Compound; Symmetry; Theory; Result
Hf2ZrPdCu2Al3; Amm2; r²SCAN; "imaginary part of the dielectric constant due to interband transitions at 0.5 eV 38; imaginary part of the dielectric constant due to interband transitions at 0.75 eV 40; imaginary part of the dielectric constant due to interband transitions at 1 eV 34; imaginary part of the dielectric constant due to interband transitions at 1.25 eV 35; imaginary part of the dielectric constant due to interband transitions at 1.5 eV 26; imaginary part of the dielectric constant due to interband transitions at 2 eV 20"
Hf6CuAl2; P-62m; r²SCAN; "imaginary part of the dielectric constant due to interband transitions at 3 eV 11; imaginary part of the dielectric constant due to interband transitions at 5 eV 8.4"
MgCuAu2; P4/mmm; r²SCAN; "imaginary part of the dielectric constant due to interband transitions at 3 eV 7.3; imaginary part of the dielectric constant due to interband transitions at 5 eV 4.3"
SrAlBi; Pnma; r2SCAN+rVV10; "imaginary part of the dielectric constant due to interband transitions at 0.5 eV 7.5; imaginary part of the dielectric constant due to interband transitions at 0.75 eV 5.1; imaginary part of the dielectric constant due to interband transitions at 1 eV 4.5; imaginary part of the dielectric constant due to interband transitions at 1.25 eV 7.6; imaginary part of the dielectric constant due to interband transitions at 1.5 eV 14; imaginary part of the dielectric constant due to interband transitions at 2 eV 19"